{"compound": "monoclinic CdKSbTe3", "space_group": "P2_1/m, monoclinic", "method": "r²SCAN+rVV10", "mean Bader basin volume (K) [Å³]": 22.9, "mean Bader basin volume (Cd) [Å³]": 22.3, "mean Bader basin volume (Sb) [Å³]": 25.5, "mean Bader basin volume (Te) [Å³]": 45.5}
{"compound": "orthorhombic PtSnZn", "space_group": "Pnma, orthorhombic", "method": "DFT (r2SCAN)", "mean Bader basin volume (Pt) [Å³]": 24.5, "mean Bader basin volume (Zn) [Å³]": 14.4, "mean Bader basin volume (Sn) [Å³]": 20.2}
{"compound": "hexagonal CoMg6Te2", "space_group": "P-62m, hexagonal", "method": "DFT (r2SCAN)", "mean Bader basin volume (Mg) [Å³]": 8.0, "mean Bader basin volume (Co) [Å³]": 54.1, "mean Bader basin volume (Te) [Å³]": 49.2}
{"compound": "orthorhombic Cu5InZn7", "space_group": "Imm2, orthorhombic", "method": "DFT (r2SCAN)", "mean Bader basin volume (Cu) [Å³]": 12.9, "mean Bader basin volume (Zn) [Å³]": 13.7, "mean Bader basin volume (In) [Å³]": 19.9}
{"compound": "monoclinic Cl6Co2KLi", "space_group": "C2/c, monoclinic", "method": "r²SCAN+U+rVV10", "mean Bader basin volume (K) [Å³]": 20.8, "mean Bader basin volume (Li) [Å³]": 3.6, "mean Bader basin volume (Co) [Å³]": 13.0, "mean Bader basin volume (Cl) [Å³]": 31.6}
{"compound": "TiMn2Ga4", "space_group": "I4/mmm", "method": "DFT (r2SCAN)", "mean Bader basin volume (Ti) [Å³]": 12.1, "mean Bader basin volume (Mn) [Å³]": 12.3, "mean Bader basin volume (Ga) [Å³]": 16.5}
{"compound": "Hg3AsS4Cl", "space_group": "P63mc", "method": "DFT (r2SCAN)", "mean Bader basin volume (Hg) [Å³]": 23.8, "mean Bader basin volume (As) [Å³]": 22.8, "mean Bader basin volume (S) [Å³]": 25.5, "mean Bader basin volume (Cl) [Å³]": 30.1}
{"compound": "trigonal O6Pt2Zn", "space_group": "P-31m, trigonal", "method": "DFT (r2SCAN)", "mean Bader basin volume (Zn) [Å³]": 9.1, "mean Bader basin volume (Pt) [Å³]": 11.8, "mean Bader basin volume (O) [Å³]": 11.0}